DFT results

DFT-HSE06 predicts that the Ag1 Ni1 Se3 (010) surface (space group C2/m) (17.3 Å slab) has an E_vac − E_F of 5.17 eV. DFT-HSE06 gives a thin (001)-oriented layer of Mn1 Ni2 (t_film ≈ 11 Å, surface ∥ parent {100}_cubic, outermost Mn → Fe) a near-Fermi-level density of states (DOS, window half-width ≈ 0.2 eV) of 0.324 states/eV per atom, a spin polarization around the Fermi energy of -28.09 % and a largest local spin magnetic moment μ_spin of 3.861 μB. DFT-HSE06 gives neutral interstitial Cu in Ba1 Bi1 O6 Os1 (space group P312) (calculated in a cell of 27 atoms) a near-Fermi-level density of states (DOS, window half-width ≈ 0.4 eV) of 0.008 states/eV per atom, a M_tot per cell of 4 μB and a largest local spin magnetic moment μ_spin of 0.868 μB. EV93 predicts that As1 Cl1 Se1 (space group C2/m) has a directional harmonic mean hole mass ⟨1/m_h*⟩⁻¹ of 0.926 m₀.